First-principles data

At the DFT-LDA level, orthorhombic AgSn₂Bi in Cmcm shows a density of states within about 0.2 eV of the Fermi level of 0.469 states/eV per atom.

According to r2SCAN+rVV10, the trigonal Pd₂NiTe₆ (10-10) surface in P-31m (slab thickness = 17.9 Å) has a density of states within about 0.2 eV of the Fermi level of 0.463 states/eV per atom.

According to GGA-PBEsol, a (10-10)-oriented film of La₆In₂Sb (thickness ≈ 8 Å, indices referred to the ordered cell) has a density of states within about 0.2 eV of the Fermi level of 1.728 states/eV per atom.

According to r2SCAN+SOC, the hexagonal Sc₂AuAl₃ (10-10) surface in P6₃/mmc (slab thickness = 4.6 Å) has a density of states within about 0.2 eV of the Fermi level of 0.909 states/eV per atom.

According to GGA-PBEsol, a (110)-oriented film of WCr₃ (approximately 8 Å thick) has a density of states within about 0.2 eV of the Fermi level of 1.024 states/eV per atom.

According to HSE06 hybrid DFT, the monoclinic WTi₂VC₄ (010) surface in C2/m (slab thickness = 6.0 Å) has a density of states within about 0.2 eV of the Fermi level of 0.394 states/eV per atom.

At the GGA-PBEsol level, the cubic SrPdP (001) surface in P2₁3 (slab thickness = 6.4 Å) shows a density of states within about 0.2 eV of the Fermi level of 0.473 states/eV per atom.

According to HSE06 hybrid DFT, the hexagonal YIrBi (10-10) surface in P-62m (slab thickness = 19.7 Å) has a density of states within about 0.2 eV of the Fermi level of 0.403 states/eV per atom.

At the GGA-PBEsol level, the tetragonal Au₃Cu₂ (110) surface in I4/mmm (slab thickness = 8.0 Å) shows a density of states within about 0.2 eV of the Fermi level of 0.310 states/eV per atom.

At the MGGAC level, the Heusler TaNi₂Al (110) surface (slab thickness = 12.6 Å) shows a density of states within about 0.2 eV of the Fermi level of 0.597 states/eV per atom.

At the HSE06 hybrid DFT level, the hexagonal Co₂Sn₃ (0001) surface in P6₃/mmc (slab thickness = 18.9 Å) shows a density of states within about 0.2 eV of the Fermi level of 0.371 states/eV per atom.

At the r2SCAN+SOC level, the tetragonal TiNbAu (100) surface in P4/nmm (slab thickness = 8.3 Å) shows a density of states within about 0.2 eV of the Fermi level of 0.870 states/eV per atom.

According to r2SCAN meta-GGA, a (10-10) slab of kotulskite (palladium monotelluride) in P6₃/mmc (slab thickness = 7.2 Å) has a density of states within about 0.2 eV of the Fermi level of 0.498 states/eV per atom.

According to r2SCAN meta-GGA, cubic LaYRuCu in F-43m has a density of states within about 0.2 eV of the Fermi level of 0.638 states/eV per atom and a mean Fermi velocity of 4.855 10⁵ m/s.

According to SOGGA, tetragonal Ta₅W₄Cu in P4/mmm has a density of states within about 0.2 eV of the Fermi level of 0.823 states/eV per atom.

According to GGA-PBEsol, rhombohedral Ti₂NAs in R3m has a density of states within about 0.2 eV of the Fermi level of 0.232 states/eV per atom, a mean Fermi velocity of 3.637 10⁵ m/s, a shear modulus (Hill average) of 125.6 GPa, a Young's modulus (Hill average) of 310.0 GPa, an elastic constant C11 of 326.8 GPa and an elastic constant C12 of 103.1 GPa.

At the optB88-vdW level, the orthorhombic BaInP (100) surface in Pnma (slab thickness = 11.4 Å) shows a density of states within about 0.2 eV of the Fermi level of 0.440 states/eV per atom.

At the DFT-LDA level, the tetragonal YTi₂S₄I (101) surface in P4/mmm (slab thickness = 12.4 Å) shows a density of states within about 0.2 eV of the Fermi level of 0.552 states/eV per atom.

According to r2SCAN+SOC, the hexagonal LaIr (10-10) surface in P6₃/mmc (slab thickness = 11.5 Å) has a density of states within about 0.2 eV of the Fermi level of 0.596 states/eV per atom.

At the vdW-DF-cx level, the monoclinic NbWPd₂Si₂ (010) surface in P2₁/m (slab thickness = 3.7 Å) shows a density of states within about 0.2 eV of the Fermi level of 0.716 states/eV per atom.

At the BEEF-vdW level, the orthorhombic Ti₂IrRh (001) surface in Cmcm (slab thickness = 6.4 Å) shows a density of states within about 0.2 eV of the Fermi level of 1.030 states/eV per atom.

At the r2SCAN+SOC level, the tetragonal RuIr₅ (110) surface in P4/mmm (slab thickness = 5.7 Å) (remark: doubtful) shows a density of states within about 0.2 eV of the Fermi level of 1.196 states/eV per atom.

According to GGA-PBEsol, the (100) surface of Ti2Co2In in P4/mbm (10.5 Å film) has a density of states within about 0.2 eV of the Fermi level of 0.792 states/eV per atom.

At the GGA-PBEsol level, a (001)-oriented film of Fe₃Pt₂ (thickness ≈ 9 Å, indexed as {100} in the underlying cubic cell, Co substituted for the outermost Fe) shows a density of states within about 0.2 eV of the Fermi level of 1.325 states/eV per atom, a spin polarisation near the Fermi level of -72.91 % and a largest spin moment on one atom of 2.838 μB.

At the GGA-PBEsol level, the (100) surface of DyFe4Si2 in P42/mnm (7.0 Å film) shows a density of states within about 0.2 eV of the Fermi level of 1.718 states/eV per atom, a spin polarisation near the Fermi level of -53.35 % and a largest spin moment on one atom of 4.669 μB.

According to HSE06 hybrid DFT, tetragonal MgCe₂Cu₂ in P4/mbm has a density of states within about 0.2 eV of the Fermi level of 0.645 states/eV per atom, a spin polarisation near the Fermi level of -5.35 % and a largest spin moment on one atom of 1.011 μB.

At the GGA-PBEsol level, the tetragonal RhAuCu₂ (110) surface in P4/mmm (slab thickness = 3.9 Å) shows a density of states within about 0.2 eV of the Fermi level of 1.574 states/eV per atom.

According to HSE06 hybrid DFT, the trigonal Pd₂Ag₇ (10-10) surface in P-31m (slab thickness = 17.0 Å) has a density of states within about 0.2 eV of the Fermi level of 0.230 states/eV per atom.

At the r2SCAN meta-GGA level, the trigonal Rh₂Pd (0001) surface in P-3m1 (slab thickness = 13.2 Å) shows a density of states within about 0.2 eV of the Fermi level of 1.838 states/eV per atom.

At the DFT-LDA level, a (111)-oriented film of Cu₃Sn (approximately 9 Å thick) shows a density of states within about 0.2 eV of the Fermi level of 0.421 states/eV per atom.

At the GGA-PBEsol level, La2Ni in C2/m shows a density of states within about 0.2 eV of the Fermi level of 1.204 states/eV per atom, a shear modulus (Hill average) of 15.13 GPa, a Young's modulus (Hill average) of 39.66 GPa, a Poisson's ratio (Hill average) of 0.310, a longitudinal speed of sound in a polycrystal of 2.766 km/s and a transverse speed of sound in a polycrystal of 1.450 km/s.

According to GGA-PBEsol, a (10-10)-oriented film of Ca₂Pd₄InSn (approximately 8 Å thick) has a density of states within about 0.2 eV of the Fermi level of 0.486 states/eV per atom.